Compound, Symmetry, Theory, Heat capacity per unit mass at constant volume and 298 K [J/g·K]
Ac2(CN2)S2, "C2/m, #12", r2SCAN, 0.251